We ran GGA-PBEsol on ordered Hf₀.₅Zr₀.₅O₂ [P-4m2] (+1.2% (001) biaxial strain) (remark: doubtful) and found that its directionally averaged hole effective mass (harmonic mean) is 1.456 mₑ.
We ran r²SCAN on Mg₂AgAlTe₄ [I-42m] (-1.5% (100) biaxial strain) and found that its directionally averaged hole effective mass (harmonic mean) is 0.484 mₑ, its elastic strain energy is 2.059 meV per atom and its ⟨σ_∥⟩ (tension positive) is -0.686 GPa.
We ran PET-OMat-S (machine-learned potential) on Co₄CuSe₈ [F-43m] (-1% (111) biaxial strain) and found that its volume per atom is 18.8 Å³/atom.
We ran GGA-PBEsol on Fe₆NO [R-3] and found that its elastic modulus C13 is 121.8 GPa, its elastic modulus C33 is 271.9 GPa, its elastic modulus C44 is 97.99 GPa, its largest local spin magnetic moment μ_spin is 1.903 μB, its Poisson's ratio (Voigt–Reuss–Hill average) is 0.289 and its polycrystalline longitudinal elastic wave velocity v_l is 6.192 km s⁻¹.
When Ta₂MoO₈ [Cmm2] (shear strain of +4.5% between the [010] and [001] directions) is calculated with PET-OMat-S (machine-learned potential), the shear stress τ is 2.398 GPa.
We ran PET-MAD-S 1.6 (machine-learned potential) on In6P3AsSb2 [P3m1] and found that its ΔE_f is -0.29 eV/atom.
When Ba₆SSe₃Te₂ [C2/m] is calculated with r²SCAN, the calculated smallest direct gap is 2.168 eV.
We ran HSE on Cd₃SnSe₂Te₂ [P4mm] (in the unit cell of Pb₃SnSe₂Te₂) (remark: doubtful: a control may not isolate what it is meant to, or may not be quite as described) and found that its calculated E_gap is 0.00 eV.
We ran TASK on ordered BaZnGe₀.₅Sn₀.₅ [P-6m2] and found that its density of electronic states g(E) within roughly 0.2 eV on either side of the Fermi level is 0.153 states/eV per atom.
When Hg7S6Te [R-3m] is calculated with GGA-PBEsol, the ΔE_f is -0.06 eV/atom.
When RhCu7 [P-6m2] (at 2.5 GPa) is calculated with MACE-MPA-0 (machine-learned potential), the volume per atom is 13.3 Å³/atom.
When CaCdPH [R-3m] is calculated with r²SCAN, the bulk modulus is 56 GPa.